Simulation summary

Compound  Symmetry  Theory  Result
CuCoPtS4  Imma  DFT (r2SCAN)  C11 197 GPa; C12 72.5 GPa; C13 81.6 GPa; C22 201 GPa; C23 87.5 GPa; C33 191 GPa
Ba2MgAg4Sn3  P-4m2  DFT (r2SCAN)  450 nm reflectance 44 %; 550 nm reflectance 51 %; 633 nm reflectance 57 %; 650 nm reflectance 58 %
InZn₄Ag₈  C2/m  DFT (r2SCAN)  5p orbital population per In atom (occupied states) 3.1; occupied In 5p band center relative to the Fermi level -3.31 eV
Al₂In₅Ti₄  P2/m  DFT (r2SCAN)  C44 78.8 GPa; C55 48.7 GPa; C66 77.2 GPa; C15 -12.2 GPa; C25 0.2 GPa; C35 6.3 GPa
AlZn₃Au₁₂  P4/mmm  DFT (r2SCAN)  density of states at the Fermi level with spin-orbit coupling 0.31 per eV per atom
C11H16Cl2HgN4  P-1  hybrid DFT (HSE06)  calculated Eg 4.74 eV
Bi₆TiO₁₆P₂  C2  DFT (r2SCAN)  G 38.4 GPa; elastic modulus 95.1 GPa; Poisson ratio 0.24; crystal density 7.79 g/cm^3; bulk modulus −V(∂P/∂V) 58.3 GPa; universal anisotropy index A^U 0.54
ZnAgBa₂  P4/mmm  DFT (r2SCAN)  ρ × λ (worst axis) 13.1 ×10⁻¹⁶ Ω m²
Hg3GeS2F6  P-3m1  r²SCAN+rVV10  EFG Vzz (Ge) 0.80 ×10²¹ V/m²; ηQ(Ge) 0.00; magnitude of the Ge quadrupole coupling constant 3.77 MHz; highest Ge NQR frequency 0.629 MHz; EFG Vzz (S) -7.03 ×10²¹ V/m²; ηQ(S) 0.00
CdCuAgSiS₄  I4̄  r²SCAN shifted to the HSE06 gap  calculated absorption onset energy minus bandgap 0.06 eV; photon energy hν at the 10 per micron onset of direct absorption 3.45 eV; linear absorption coefficient (direct transitions, 589 nm) 0.00 per μm; maximum theoretical PV efficiency for a 0.5-micrometer-thick absorber (direct absorption only) 17.4 %
Sc₃Pr₂Si₄  Pnma  DFT (r2SCAN)  total magnetic moment μ_tot excluding 4f electrons 0.00 μB per formula unit
LaY5Sc2  Pbam  DFT (r2SCAN)  5d orbital population per La atom (occupied states) 2.7; occupied La 5d band center relative to the Fermi level -1.02 eV; 4f orbital population per La atom (occupied states) 0.1; occupied La 4f band center relative to the Fermi level -0.54 eV; 4d orbital population per Y atom (occupied states) 2.1; occupied Y 4d band center relative to the Fermi level -0.91 eV
GaZnAuZr  Pmmm  DFT (r2SCAN)  unscreened free-carrier plasma energy ħω_p 5.24 eV; smallest principal Drude plasma energy ħω_p 4.98 eV; first (lowest) plasmon energy 14.30 eV; solar-weighted absorptance of an optically thick sample 44 %; T_vis of a 10 nm film 31 %; width of the hyperbolic region 0.00 eV
SnRu₂Y₃  P4/mmm  DFT (r2SCAN)  DOS at EF 0.40 per eV per atom
α-lutetium disilicate  -  DFT (r2SCAN)  formation energy from the elements -3.45 eV per atom
Ga₂Ba₃Ge₄O₁₄  P321  DFT (r2SCAN)  effective mass of holes in the a–b plane 6.4 m_0; hole effective mass along c 8.6 m_0
Ni₂AgO₄  R3̄m  r²SCAN+U  formation energy from the elements -0.70 eV per atom
Ga₃Ag₄MgLa₂  P4̄m2  DFT (r2SCAN)  EFG Vzz (La) 6.77 ×10²¹ V/m²; ηQ(La) 0.27; magnitude of the La quadrupole coupling constant 33.7 MHz; highest La NQR frequency 7.17 MHz; EFG Vzz (Mg) -0.10 ×10²¹ V/m²; ηQ(Mg) 0.00
Ga₃AuZr₄  Pmm2  DFT (r2SCAN)  NN Ga–Ga separation 2.56 angstrom; Au–Ga nearest-neighbor distance 2.62 angstrom; Zr–Ga nearest-neighbor distance 2.80 angstrom
WS₈Cl₆  P1̄  r²SCAN+rVV10  slope of Eg versus pressure -45.2 meV/GPa; calculated bandgap volume deformation potential αV 0.53 eV; calculated rate of change of the minimum vertical gap with the natural logarithm of volume 0.51 eV; bulk modulus −V(∂P/∂V) 11.7 GPa
CuRh₂Y₅  I4/mcm  DFT (r2SCAN)  average QTAIM atomic volume of Y 19.1 Å3; average QTAIM atomic volume of Rh 31.2 Å3; average QTAIM atomic volume of Cu 35.1 Å3
Tl3LaPu2Se6  C2/m  r²SCAN+rVV10  volume 30.5 Å3/atom
Al₃MnHf₂  R3̄m  DFT (r2SCAN)  magnetic moment per atom 0.00 Bohr magnetons per atom
Ba3BiHf2O9  P-3m1  DFT (r2SCAN)  mean net atomic charge of Ba from Bader analysis 1.59 e; mean net atomic charge of Bi from Bader analysis 2.21 e; mean net atomic charge of Hf from Bader analysis 2.68 e; mean net atomic charge of O from Bader analysis -1.37 e
AuIrY₂  Fm3̄m  DFT (r2SCAN)  average QTAIM atomic volume of Y 14.6 Å3; average QTAIM atomic volume of Ir 29.6 Å3; average QTAIM atomic volume of Au 26.8 Å3
ZnCa₂Si₂  C2/m  DFT (r2SCAN)  average QTAIM atomic volume of Ca 14.7 Å3; average QTAIM atomic volume of Zn 21.3 Å3; average QTAIM atomic volume of Si 30.1 Å3
Ru₂CaBaO₈  R3̄  DFT (r2SCAN)  energy above the ground-state hull 86 meV/atom; atomisation energy per atom 5.02 eV per atom; crystal density 4.55 g/cm^3
Sn₄GaNi₃Y₂  P4̄m2  DFT (r2SCAN)  400–700 nm absorption cross section per volume of a sphere in water in the small-particle limit 14 μm²/μm³; 700–1350 nm absorption cross section per volume of a sphere in water in the small-particle limit 5.8 μm²/μm³
ErBa₃Sb₃  C2/c  r²SCAN+rVV10 shifted to the HSE06 gap  long-wavelength refractive index 3.27; ε∞ 10.7; refractive index n (λ = 589 nm) 3.77; birefringence in the long-wavelength limit 0.305; birefringence at 589 nm 0.257; photon energy hν at the 1 per micron onset of direct absorption 0.96 eV
CuPt₂Hf  I4/mmm  DFT (r2SCAN)  DOS at EF 0.35 per eV per atom
Sc₅FrTe₈  C2/m  r²SCAN+rVV10  energy above the ground-state hull 0.0 meV/atom; crystal density 5.47 g/cm^3; DFT+SOC formation energy -1.475 eV per atom
SnAcCa₂N  P4/mmm  r²SCAN+rVV10  formation energy from the elements -1.12 eV per atom